Computed values

Crystal	Space group	System	Method	Remark	Result	expt.
Li$_2$O$_2$Sn	P-3m1	-	mBJ	-	hole effective mass (harmonic mean over directions) 1.146 m_e	-
Ba$_2$OTe	R-3m	-	DFT-PBE	-	hole effective mass (harmonic mean over directions) 0.487 m_e; C$_{11}$ 47.48 GPa; C$_{12}$ 45.08 GPa; C$_{13}$ 26.76 GPa; C$_{33}$ 71.83 GPa	-
SrZnHf2O6	P4/mmm	-	DFT (LDA)	doubtful	hole effective mass (harmonic mean over directions) 1.477 m_e	-
MgZn2In2O6	R3m	+2.4% biaxial strain in the (0001) plane	DFT-PBEsol	doubtful	hole effective mass (harmonic mean over directions) 2.937 m_e; strain energy 11.55 meV/atom	-
Ge$_2$Sc$_2$Te$_5$	P-3m1	(11-20) biaxial strain, ε = +0.5%	r2SCAN+rVV10	doubtful	hole effective mass (harmonic mean over directions) 0.863 m_e	-
Sc2TaVO8	I-4	-	DFT-r2SCAN	-	hole effective mass (harmonic mean over directions) 2.250 m_e	-
Pb5SSe4	Immm	+3.6% uniaxial strain along [001]	DFT-PBE	doubtful: the gap is so narrow that the bands may be inverted	hole effective mass (harmonic mean over directions) 0.142 m_e	-
2H-GaP	-	ε_[11-20] = +2.4%, uniaxial	r2SCAN+D4	-	hole effective mass (harmonic mean over directions) 0.283 m_e; strain energy 5.094 meV/atom; stress along the uniaxial loading direction (positive for tension) 3.473 GPa	unstrained GaP (F-43m): hole mass = 0.6 m_e (single value)
As$_8$Ge$_3$K$_4$Na$_4$Si	C2	(001) biaxial strain, ε = -3.6%	DFT-PBE	doubtful	hole effective mass (harmonic mean over directions) 1.150 m_e	-
Al8AsP3Sb4	R3m	+1% uniaxial strain along [11-20]	DFT-PBEsol	doubtful: the gap is so narrow that the bands may be inverted	hole effective mass (harmonic mean over directions) 0.215 m_e	-
PbSe	P6$_3$/mmc	-	DFT-PBE	-	hole effective mass (harmonic mean over directions) 0.258 m_e	PbSe (Fm-3m): hole mass = 0.34 m_e (300 K)
MoSe$_8$W$_3$	Pmm2	ε_[010] = -3%, uniaxial	PBE+D3(BJ)	-	hole effective mass (harmonic mean over directions) 0.730 m_e; strain energy 4.594 meV/atom; stress along the uniaxial loading direction (positive for tension) -2.576 GPa	-
KO$_6$ScSn$_2$	P4/mmm	-	DFT-PBEsol	-	hole effective mass (harmonic mean over directions) 1.488 m_e	-
O$_4$SiTi	F-43m	-	DFT-r2SCAN	doubtful	hole effective mass (harmonic mean over directions) 1.655 m_e	-
O$_5$SiW	I4mm	pressure: 6 GPa	DFT-PBE	doubtful	hole effective mass (harmonic mean over directions) 1.385 m_e	-
InN$_4$Sc$_3$	R-3m	-	DFT-PBEsol	-	hole effective mass (harmonic mean over directions) 0.396 m_e	-
β-GeTe	-	-	DFT-PBE	-	hole effective mass (harmonic mean over directions) 0.033 m_e	GeTe (R3m): hole mass = 0.3 m_e (2e+20 carriers per cm³, density-of-states)
GeSi3	P3m1	+2.4% biaxial strain in the (0001) plane, other dimensions held	GFN1-xTB (tight binding)	-	hole effective mass (harmonic mean over directions) 0.295 m_e; strain energy 14.51 meV/atom; average in-plane normal stress (+ tensile, − compressive) 3.979 GPa	-
AlInO$_3$	R32	(0001) biaxial strain, ε = +0.5%	PBE+D3(BJ)	doubtful	hole effective mass (harmonic mean over directions) 1.745 m_e	-
Cl$_5$Re$_2$Se$_4$	P1	-	rev-vdW-DF2	doubtful	hole effective mass (harmonic mean over directions) 3.155 m_e	-
Sr2TiPbO6	Amm2	at 6 GPa	DFT-PBE	-	hole effective mass (harmonic mean over directions) 1.171 m_e	-
LaO$_6$Pb$_2$Ta	C2/m	(001) biaxial strain, ε = +1.5%	DFT-PBEsol	-	hole effective mass (harmonic mean over directions) 0.794 m_e; strain energy 2.633 meV/atom; average in-plane normal stress (+ tensile, − compressive) 1.850 GPa	-
AsCaISr	Pmm2	(001) biaxial strain, ε = -0.5%	DFT-PBEsol	-	hole effective mass (harmonic mean over directions) 0.858 m_e; strain energy 0.115 meV/atom; average in-plane normal stress (+ tensile, − compressive) -0.074 GPa	-
Hf$_2$Li$_6$O$_7$	C2/c	(001) biaxial strain, ε = +1.5%	DFT-PBE	doubtful	hole effective mass (harmonic mean over directions) 1.293 m_e	-